First-principles data

Q: What does DFT-r2SCAN give for C incorporated on the As sublattice neighboring a Ga-site vacancy in zinc-blende GaAs (M_tot = 0 μ_B at q = 0, M_tot = 1 μ_B at q = -1, metastable state at q = -1) (remark: the same atoms are lower as another defect; the pair isn't bound at some charges; such values missed their lab check)?
A: The E_rel (q = 0, from the q = -1 geometry) is 0.36 eV and the E_rel (q = -1, from the q = 0 geometry) is 0.46 eV.

Task: estimate the rev-vdW-DF2 result for Hf(CH3O)(MeCp)2(CH3) adsorbed on Hf/N-terminated HfN(100).
Answer: r(Hf–H) within the adsorbate 2.31 Å, maximum C-C bond length within the adsorbate 1.50 Å, r(Hf–O) within the adsorbate 2.18 Å and r(C–O) within the adsorbate 1.42 Å

Task: estimate the PBEsol on HSE06 geometries result for Al incorporated on the Zr sublattice neighboring Ga incorporated on the Zr sublattice in m-ZrO₂ (charge -1, spin 1/2, about C1 symmetry, nucleus: Zr with 7 O at 2.03 to 2.29 Å, 2.23 Å from the atom with the most spin) (remark: this charge is never the stable one; the isotropic part lacks core polarization).
Answer: b(⁹¹Zr) (axial hf coupling, A∥ = a + 2b) -0.58 MHz

Q: What does HSE06//r²SCAN+rVV10 give for the removal of one surface atom as SrF2(g) on tetragonal SrTiO₃(001) (TiO₂ termination), clean at the outset, after O→F exchange of 9.9 O per nm² with 2 F per O removed (cell area 1.21 nm²) (remark: not checked against measurements; a rebuilt layer, which a real surface needn't reach; an upper bound; the slab may be too thin)?
A: The ΔE_rem (minimum over sites found, any ligands supplied by the surface) is 4.15 eV.

Task: estimate the PBEsol ΔSCF on HSE06 geometries result for an O atom (bonded to 1 Si at 1.64 Å and 2 Ga at 1.95 to 2.10 Å; 2.1 Å from the defect's centre; 0.6 Å into the amorphous SiO2 from the interface at the metal face (0001) of Al0.25Ga0.75N) at a Ga dangling bond (backed by three N) (charge +1; 0.7 Å into the Al0.25Ga0.75N from the interface at the metal face (0001) of Al0.25Ga0.75N) in a stack of SiO₂ on polar-face Al₀.₂₅Ga₀.₇₅N (remark: atoms' shifts narrowly missed their lab check; one small model of the interface).
Answer: O 1s binding energy shift relative to the average inside the defect-free amorphous SiO₂ -0.22 eV, O 1s initial-state shift with respect to the average binding energy in the interior of the amorphous SiO₂ without the defect 1.03 eV and O 1s final-state shift, referenced to the mean peak position in the interior of the pristine amorphous SiO₂ -1.25 eV

Task: estimate the TASK result for an O vacancy with added H near the interface of monoclinic HfO2(001) on amorphous SiO2 (0.5 Å into the monoclinic HfO2 from interface 2) (remark: one site in one model; shallow levels aren't counted; the passivant doesn't stay bonded at the defect; includes a wider rearrangement of the stack; its depth differs with its charge).
Answer: stable charge state (EF at VBM of monoclinic HfO₂) 3 e and most stable charge state with the Fermi level at the conduction-band minimum of monoclinic HfO₂ -1 e

Q: What does rev-vdW-DF2 give for Al(CH3)3 adsorbed on Al/Co-terminated CoAl(110) precovered with 3.3 CH2CHCH2 per nm² (0.91 nm² cell) (remark: this method missed its lab check on clean surfaces)?
A: The surface binding energy of the adsorbate, Eb (negative if bound) is -0.94 eV.

Q: What does DFT-r2SCAN give for P diffusion along the Σ5 (210)[001] symmetric tilt grain boundary in bcc Mo (remark: this method missed its lab check; may depend on the cell's width)?
A: The energy penalty for P as an interstitial or interstitialcy relative to its most stable state there is 1.16 eV.

Q: What does HSE06 on r²SCAN geometries give for GaAlAs₂ (P-4m2) doped with beryllium to 6.8×10²⁰ cm⁻³ (6.25% of the aluminum sites) (neutral dopants arranged periodically in an ordered alloy, fixed undoped r2SCAN cell, without spin-orbit interaction) (remark: not checked against measurements)?
A: The CBM-referenced Gamma-valley energy of the dopant-free host is 0.051 eV, the change from undoped to doped in the band-edge-referenced energy of the conduction valley at k = 0 is 0.006 eV, the separation above the conduction band edge of the valley at 0.94 of the way from Γ to M, undoped host is 0.254 eV and the change in the conduction valley energy at 0.94 of the Γ→M path relative to the band edge due to doping is 0.014 eV.

Task: estimate the TASK result for interstitial O near the interface of amorphous La2O3 on amorphous SiO2 (4.4 Å into the amorphous La2O3 from interface 1, bonded to 2 La + 1 Si at charge +2, bonded to 2 La + 1 Si at charge -2) (remark: one site in one model; includes a wider rearrangement of the stack; the defect moves or rebonds away from this site; not converged with the cell's size; its depth differs with its charge; the same calculation in HSE06 missed its lab check).
Answer: effective correlation energy U for defect charge q = +1 -1.41 eV and effective correlation energy U for defect charge q = 0 1.58 eV

Q: What does RPBE on rescaled rev-vdW-DF2 geometries give for In_Al in NiAl(100) (Al-terminated, top-plane site) (remark: the same calculation in rev-vdW-DF2 missed its lab check on pure metals; the clean slab may be magnetic; run without spin, though it may be magnetic)?
A: The substitution energy E_sub with InH₃ gas minus 3/2 H₂ as the In reservoir and solid Al as the Al reservoir is -1.67 eV.

Task: estimate the ωB97M-V//r²SCAN+rVV10 result for the ligand transfer F* + SOCl2 → Cl* + SOFCl, which hands Cl to a top In atom (originally bonded to 3 O and 3 F) on fluorinated bixbyite In₂O₃(111) with 3.4 F/nm² (cell area 1.78 nm²) (remark: r2SCAN+rVV10 missed its lab check on barriers; a higher saddle may lie on the way; the barrier may be largely the molecule's release from another site; the reagent may bind far more strongly at the surface's O).
Answer: activation barrier relative to the adsorbed state 1.41 eV

Q: What does RPBE//rev-vdW-DF2 give for the reaction CH3CH(CH3)NH2* → CH3CH(CH3)NH* + H* on Al/Cu-terminated θ-CuAl2(101) (remark: not checked against measurements)?
A: The reaction energy for separately adsorbed reactants and products is -0.12 eV.

Q: What does DFT-HSE06 give for F incorporated on the N sublattice neighboring P incorporated on the N sublattice in wurtzite GaN (P6₃mc, No. 186) (charge +1, spin 1/2, about C1 symmetry, nucleus: Ga with 3 N at 1.94 Å and 1 P at 2.25 Å, 3.6 Å from the atom with the most spin) (remark: this charge is never the stable one; the isotropic part lacks core polarization)?
A: The ⁶⁹Ga principal hyperfine coupling constant (smallest in magnitude) is 39.3 MHz, the gallium-69 hyperfine parameter along the principal axis of second-strongest coupling is 39.5 MHz and the principal value of A(⁶⁹Ga) with the greatest magnitude is 47.3 MHz.

Task: estimate the BEEF-vdW + harmonic transition-state theory on rescaled rev-vdW-DF2 geometries and vibrations result for outward diffusion of H at the Al-terminated γ-TiAl(110) surface (indices of the four-atom cell, the most weakly bound atom of an adsorbed layer of 10.2 H atoms/nm² (7 per cell), with the others left on the surface, from its most stable site 2.15 to 5 Å deep to that up to 2.15 Å deep, no tunneling) (remark: not checked against measurements).
Answer: base-10 logarithm of the rate constant in s⁻¹ at 200 °C 6.6, base-10 logarithm of the rate constant in s⁻¹ at 300 °C 7.7 and base-10 logarithm of the rate constant in s⁻¹ at 400 °C 8.4

Q: What does r²SCAN+rVV10 give for a ferroelectric o-phase (Pca21) Hf₀.₅Zr₀.₅O₂ (001) layer between two grounded Mo (110) contacts (8 cation planes thick, ordered alloy, bcc Mo strained to fit the film, abrupt single-domain model, polarization counted from cubic fluorite, with V in place of all the outermost cations and 1/2 O added for each outermost cation at its top interface, polarized away from the top interface, planes counted from the interface that the polarization points away from) (remark: not checked against measurements)?
A: The out-of-plane polar off-centering of cations relative to anions in cation plane 7 is 0.26 Å.

Task: estimate the RPBE//rev-vdW-DF2 result for the reaction SiH3CH3* → SiH2CH3* + H* on Si-terminated C54-TiSi2(111) precovered with 5.9 I per nm² (1.36 nm² cell) (remark: the layer has a lower arrangement that the search missed; the layer rearranges into a higher form than its reference, and a lower one may exist).
Answer: energy of the activated complex relative to the reactant in the gas phase 1.51 eV

Q: What does DFT-PBEsol give for the band of the Si-O stretch of OH bonded to Si and Y (one mode per cell) at the reacting site after the step Y-O-H* + HfCl4 → Y-O-HfCl3* + HCl (earlier: YCp3 binds at O-H and loses Cp as CpH, then H2O replaces the grafted group's Cp with OH, releasing CpH (twice)) on (101)-oriented alpha-cristobalite SiO₂ with 4.9 Q3 Si-OH surface sites per nm² (simulation cell of 1.6 nm²) (remark: another conformer than in r2SCAN+rVV10; one OH had gained or lost an atom beforehand, which the equation doesn't show; the product may have lower forms)?
A: The average interatomic distance in the bonds that stretch is 1.652 Å.

Q: What does DFT-r2SCAN give for an In atom (bonded to 5 O; to 6 O without the defect; 3.20 Å from the defect) at interstitial H (charge +1; as a hydroxyl; nearest metals Ga at 2.5 Å, In at 2.5 Å, In at 2.6 Å, In at 2.6 Å and In at 3.1 Å) in a-InGaO (In:Ga = 3:1) (remark: such values missed their lab check, which had only other elements; a learned potential made the glass)?
A: The indium-115 quadrupolar coupling C_Q is 345 MHz and the quadrupolar asymmetry parameter ηQ is 0.44.

Task: estimate the rev-vdW-DF2 with spin-orbit coupling result for a bilayer of WSiGeN4 (N-Si-N-W-N-Ge-N from the bottom) in AbBcBbA BcCaCcB stacking (sites lettered from the bottom, anions in capitals) (remark: not checked against measurements).
Answer: VBM relative to the vacuum level above (at 0.03 of the way from Γ to K) -5.726 eV, share of the VBM partial charge density in layer 1 from the bottom 3 %, share of the VBM partial charge density in layer 2 from the bottom 97 %, K-point conduction-band minimum (CBM) measured from the upper-surface vacuum level -4.490 eV, share of the CBM partial charge density in layer 1 from the bottom 100 % and share of the CBM partial charge density in layer 2 from the bottom 0.00 %

Q: What does r²SCAN + T-matrix give for Hf incorporated on the B sublattice in BN (F-43m, No. 216) (in the q = +1 charge state) (remark: not checked against measurements; the defect's scattering is probably a little low; a charged defect's resonance can depend on the cell's size)?
A: The ν_res, lowest resonant scattering frequency of phonons, sharp or broad, from phase shifts is 3.6 THz.

Task: estimate the B3LYP-D4/C-PCM with no outer waters result for aqueous [Fe(C2H3N3)2(H2O)4]²⁺ (octahedral, quintet, ligand bound by 2 ring N, protonated at ring N ×2; ligand, in any protonation state: 1,2,4-triazole).
Answer: highest harmonic frequency 3828 cm^-1

Q: What does binary-encounter-Bethe (BEB) theory on G0W0 levels//ωB97X-D3(BJ) give for gaseous VCl3(OtBu) (name: (tert-butoxo)trichlorovanadium) (remark: not checked against measurements)?
A: The maximum total EI cross section is 26.3 Å² and the electron energy E_max at peak ionization cross section is 75 eV.

Q: What does RPBE on r²SCAN geometries give for Bi_W substitutional defect in amorphous W₅₀Si₂₀N₃₀ (arithmetic mean over sites) (remark: not checked against measurements; a learned potential made the glass; some hops differ from the host atom's; only 1 site gave a value; sites were chosen for an easy hop of the host's atom)?
A: The attractive interaction energy with a neighbouring W vacancy (negative if repulsive) is 1.89 eV.

Q: What does collision-limit rate theory on CCSD(T)//ωB97X-D3(BJ) give for the gas-phase conversion of TiHBr₃ to TiH₂Br₂ via protonolysis by H₂ with release of HBr (remark: the same calculation in ωB97M-V missed its lab check on rates; no saddle was found, and the real rate may be far lower)?
A: The log10 rate constant (upper bound, cm3 molecule-1 s-1, 100 °C, high-P limit) is -35.0, the log10 rate constant (upper bound, cm3 molecule-1 s-1, 200 °C, high-P limit) is -29.2, the log10 rate constant (upper bound, cm3 molecule-1 s-1, 300 °C, high-P limit) is -25.4 and the log10 rate constant (upper bound, cm3 molecule-1 s-1, 400 °C, high-P limit) is -22.7.

Q: What does DFT-r2SCAN give for interstitial boron atom at a 30° Shockley partial dislocation in C (Fd-3m, No. 227) (Burgers vector 1/6⟨112⟩, line along ⟨110⟩, glide plane (111), core structure: glide set, with its core atoms paired along the line, one defect per 10.1 Å of line)?
A: The nearest-neighbor distance of B in bulk, q = -1 is 1.59 Å, the Löwdin atomic charge on B in the bulk (q = -1) is -0.04 e and the Hirshfeld μ(B), bulk site, charge state -1 is 0.01 Bohr magnetons.

Q: What does harmonic transition-state theory on RPBE//rev-vdW-DF2 give for the reaction Sc(Me-amd)Cp2* → Sc(CH3NC(CH3)NCH2)Cp2* + H* on Al/Sc-terminated Al3Sc(111) precovered with 2.0 Me-amd per nm² (2.03 nm² cell, Me-amd: N,N'-dimethylacetamidinate) (remark: may be too fast, as any rise to the separated fragments isn't counted)?
A: The common logarithm of the reaction probability per surface collision from the gas phase at 300 °C, layer blocking not included is -21.7.

Q: What does DFT-r2SCAN give for Al on Si's site next to Si on N's site in β-Si3N4 (P63/m) (on the N site with 3 Si neighbours at a mean 1.73 Å, net spin 1 μB at charge +3 and 0 μB at charge +2, in a metastable form at charge +2) (remark: one charge is never the lowest (negative U); this method missed its lab check)?
A: The triple donor level (+3/+2) above Ev is 0.06 eV and the triple donor level (+3/+2) below Ec is 4.92 eV.

Q: What does collision-limit rate theory on ωB97M-V//ωB97X-D3(BJ) give for the metathesis reaction YCl₃ + Zn(C₂H₅)₂ → Y(C₂H₅)Cl₂ + Zn(C₂H₅)Cl in the gas phase (remark: not checked against measurements; no saddle was found, and the real rate may be far lower)?
A: The log10 of an upper limit on the reaction probability per collision at 100 °C in the high-pressure limit is -8.1, the log10 of an upper limit on the reaction probability per collision at 200 °C in the high-pressure limit is -6.3, the log10 of an upper limit on the reaction probability per collision at 300 °C in the high-pressure limit is -5.1 and the log10 of an upper limit on the reaction probability per collision at 400 °C in the high-pressure limit is -4.3.

Q: What does r²SCAN+rVV10//rev-vdW-DF2 give for SiH₃ adsorbed on O-precovered Ru(10-15) with 8.9 O atoms per nm² (A = 1.35 nm²) (remark: the same calculation in rev-vdW-DF2 missed its lab check on clean surfaces; the layer rearranges into a higher form than its reference, and a lower one may exist; the search may have missed a lower arrangement of the layer)?
A: The formation energy w.r.t. SiH₄(g) + H₂(g) is -2.22 eV.

Q: What does TASK give for an O-decorated regular Ge-Ge bond near the Ge(001)/nitrided GeO₂ interface (d_int = 1.1 Å (in Ge, from interface #2)) (remark: one site in one model; shallow levels aren't counted; the defect moves or rebonds away from this site)?
A: The charge state stable for all Fermi levels in the Ge band gap is 0.00 e.

Q: What does RPBE on r²SCAN geometries give for La_Ru substitutional defect in amorphous Ru₄₆W₂₈N₂₆ (arithmetic mean over sites) (remark: not checked against measurements; a learned potential made the glass; only 2 sites gave a value)?
A: The E_f of the substitutional defect relative to bulk La and bulk Ru is 0.15 eV.